| formula | symmetry | theory | remark | calculated band gap [eV] |
|---|---|---|---|---|
| HfVF6 | Fm-3m, cubic | HSE06 | - | 3.94 |
| Na2Sc2RhO6 | C2/m | HSE06 | - | 1.80 |
| BaPa2O6 | P-3m1, trigonal | HSE06 | - | 4.90 |
| FeGe2O4 | P4122 | HSE06 | - | 2.50 |
| PTeSe3 | P2_1/c, monoclinic | r²SCAN+rVV10 | - | 0.91 |
| Li2TiOsO6 | R3, rhombohedral | HSE06 | - | 0.49 |
| La4SnTe2Se | P2/m, monoclinic | HSE06 | - | 0.00 |
| ScHf2Co4Ge4 | Immm, orthorhombic | r²SCAN | - | 0.00 |
| C30H14CuF8O4 | P-1, triclinic | HSE06 | - | 3.73 |
| C16H17ClN4OS | P-1, triclinic | r²SCAN+rVV10 | - | 3.08 |
| Cs2RbTiBr6 | Pmmn, orthorhombic | HSE06 | - | 2.55 |
| Y6C2OSe3 | C2/m | HSE06 | - | 0.00 |
| Ba2Zn3Sn | Fmmm | r²SCAN | - | 0.00 |
| Ba4FePu3O12 | P-1 | HSE06 | - | 1.72 |
| Ti4CuO2 | Cmcm, orthorhombic | r²SCAN | - | 0.00 |
| CoFeTa4O12 | Cmmm, orthorhombic | HSE06 | - | 2.58 |
| FrCm(SO4)2 | P-3, trigonal | HSE06 | - | 6.80 |
| LiAgUBr6 | Pnn2, orthorhombic | HSE06 | - | 2.65 |
| Zn2Ti2SnO7 | Cmcm, orthorhombic | HSE06 | - | 3.52 |
| SrZn2As2 | I4/mmm, tetragonal | r²SCAN | - | 0.42 |
| Ba2Zn(PO4)2 | C2/m, monoclinic | HSE06 | - | 5.43 |
| Rb4Sm3BiS8 | R-3m, rhombohedral | HSE06 | 4f levels left out | 3.10 |
| PrAl3Br12 | P3_121, trigonal | HSE06 | 4f levels left out | 4.61 |
| CaFeHf2N4 | Cmcm, orthorhombic | HSE06 | - | 0.00 |
| Ni3Pt5 | Cmmm, orthorhombic | HSE06 | - | 0.00 |
| BaBiAlSe4 | P2_1/m, monoclinic | HSE06 | - | 2.07 |
| MgIr7 | Fm-3m | r²SCAN | - | 0.00 |
| RbAg2PSeS3 | Cm, monoclinic | r²SCAN | - | 1.40 |
| IrZn8Ga2 | C2/m | r²SCAN | - | 0.00 |
| olivine-type NaLuSiO4 | - | HSE06 | - | 6.14 |
| Ni3(O2)4 | R-3, rhombohedral | r²SCAN+U | - | 0.00 |
| Mn3SnCl8 | R-3m, rhombohedral | HSE06 | - | 3.99 |